Within PET-OMAD-S (machine-learned potential), LuCuGe (P63/mmc, no. 194) (at the lattice parameters of LuCuSi) is found to have a frequency of the lowest Γ-point optical mode (negative values denote imaginary frequencies) of -84.15 cm^-1.
Within DFT (r2SCAN), Ta4RuCo (I422, no. 97) is found to have a frequency of the lowest Γ-point optical mode (negative values denote imaginary frequencies) of 81.59 cm^-1.
Rb3LuBrCl5 (P1) was studied in DFT-PBEsol, where its frequency of the lowest Γ-point optical mode (negative values denote imaginary frequencies) equals 25.68 cm^-1, its mean electronic dielectric constant ε∞ equals 2.598 and its mean long-wavelength refractive index equals 1.612.
Within DFT (r2SCAN), Ga2Al2As3Sb (C2) (-2% biaxial strain in the (001) plane) is found to have a frequency of the lowest Γ-point optical mode (negative values denote imaginary frequencies) of 78.87 cm^-1.
Within DFT-PBEsol, ordered AlAs0.2Sb0.8 (R3m, no. 160) (at 6 GPa) is found to have a frequency of the lowest Γ-point optical mode (negative values denote imaginary frequencies) of 31.83 cm^-1.
2H-tungsten(IV) telluride (+2.4% biaxial strain parallel to (0001), zero out-of-plane strain) was studied in rVV10, where its frequency of the lowest Γ-point optical mode (negative values denote imaginary frequencies) equals 18.56 cm^-1.
Cd2HgZnSe3S (Pmm2, no. 25) (+2.4% biaxial strain parallel to (001), zero out-of-plane strain) was studied in PET-MAD-S 1.6 (machine-learned potential), where its frequency of the lowest Γ-point optical mode (negative values denote imaginary frequencies) equals 29.90 cm^-1.
Within DFT-PBEsol, Cu2HgZrSe2Te2 (Fmm2, no. 42) (+2% biaxial strain parallel to (100), zero out-of-plane strain) is found to have a frequency of the lowest Γ-point optical mode (negative values denote imaginary frequencies) of 28.01 cm^-1.
TiCr2 (Fd-3m) (+3% biaxial strain in the (001) plane) was studied in optB86b-vdW, where its frequency of the lowest Γ-point optical mode (negative values denote imaginary frequencies) equals 210.5 cm^-1.
Cd4Hg2S4TeSe (P1, no. 1) (+4.5% isotropic strain within the (001) plane) was studied in DFT (r2SCAN), where its frequency of the lowest Γ-point optical mode (negative values denote imaginary frequencies) equals 20.46 cm^-1.
ordered Cu5Sn0.5Ge0.5 (C2/m, no. 12) (at 1.5 GPa) was studied in DFT-PBEsol, where its frequency of the lowest Γ-point optical mode (negative values denote imaginary frequencies) equals 72.16 cm^-1.
Within DFT (r2SCAN), CaNiF6 (R-3, no. 148) (+4.5% axial strain along [1-100] at fixed cross-section) is found to have a frequency of the lowest Γ-point optical mode (negative values denote imaginary frequencies) of 106.8 cm^-1, a mean electronic dielectric constant ε∞ of 2.622 and a mean long-wavelength refractive index of 1.619.